DFT results

At the r2SCAN meta-GGA level, the (010) surface of TaRuSi (space group P21/m) (3.7 Å film) shows a work function of 4.48 eV.

At the HSE12 level, the PbLa (001) surface (space group I4<sub>1</sub>/amd) (11.0 Å thin film) shows a work function of 2.94 eV.

According to r2SCAN meta-GGA, the Sc<sub>4</sub>GeS<sub>3</sub> (100) surface (space group I4/mmm) (7.8 Å thin film) has a work function of 3.20 eV.

At the HSE06 hybrid DFT level, the ZnCu<sub>6</sub>Au<sub>5</sub> (001) surface (space group Immm) (11.8 Å thin film) shows a work function of 4.62 eV.

According to MS-B86bl, the (010) surface of Ag3SF2 (space group Immm) (9.8 Å film) has a work function of 4.96 eV.

According to DFT (PBEsol), the Zn<sub>3</sub>Mg<sub>4</sub> (10-11) surface (space group P6<sub>3</sub>/m) (7.7 Å thin film) has a work function of 3.45 eV.

According to DFT (PBEsol), the (0001) surface of Ga3Bi (space group P63/mmc) (9.2 Å film) has a work function of 4.02 eV.

At the vdW-DF-cx level, a film, in (0001) orientation, of Ni<sub>3</sub>Ta (roughly 13 Å in thickness, outermost Ni sites occupied by Cu) shows a work function of 4.57 eV.

According to DFT (PBEsol), the (11-20) surface of CaAu2AgZn2 (space group P-3m1) (8.9 Å film) has a work function of 4.03 eV.

At the r²SCAN+SOC level, the Au<sub>3</sub>Pd<sub>4</sub>Ti<sub>4</sub> (001) surface (space group I4/mmm) (15.7 Å thin film) shows a work function of 4.86 eV.

At the HSE06 hybrid DFT level, the Sn<sub>2</sub>Pd<sub>4</sub>ScY (11-20) surface (space group R-3m) (4.6 Å thin film) shows a work function of 3.42 eV.

According to optB88-vdW, the HfLa<sub>4</sub>As<sub>5</sub> (100) surface (space group I4) (14.1 Å thin film) has a work function of 3.18 eV.

According to r²SCAN+SOC, the Zr<sub>3</sub>Se<sub>4</sub> (110) surface (space group C2/m) (10.4 Å thin film) has a work function of 4.18 eV.

According to BEEF-vdW, the In<sub>2</sub>IrBa (001) surface (space group Cmcm) (16.1 Å thin film) has a work function of 3.73 eV.

At the HISS level, the CuNi<sub>2</sub> (001) surface (space group I4<sub>1</sub>/amd) (10.5 Å thin film) (remark: doubtful) shows a work function of 4.14 eV.

According to r2SCAN meta-GGA, the MoTa<sub>4</sub> (001) surface (space group I4/mmm) (8.2 Å thin film) has a work function of 3.93 eV.